Calculated properties

## SrTiPt (P4/nmm)
HSE06 results
C33: 36.20 GPa
C44: 25.87 GPa
Voigt-Reuss-Hill Poisson ratio ν<sub>VRH</sub>: 0.281
speed of sound (longitudinal, polycrystalline): 3.271 km/s
shear sound speed (polycrystalline): 1.806 km/s
θ<sub>D</sub> from the mean sound velocity: 204.3 K

## AlGaS<sub>2</sub>Se (Cm, No. 8), +0.5% biaxial strain in the (100) plane
r2SCAN results
theoretical smallest valence-to-conduction band gap at the same k-point: 2.518 eV

## In<sub>7</sub>Sb<sub>2</sub> (P-31m, No. 162)
PBEsol results
remark: doubtful
density of states within about 0.2 eV of the Fermi energy: 0.458 states/eV per atom

## Al<sub>4</sub>PtIr<sub>3</sub> (Pmmm, No. 47)
PET-OMat-S (machine-learned potential) results
atomic volume: 14.0 Å³/atom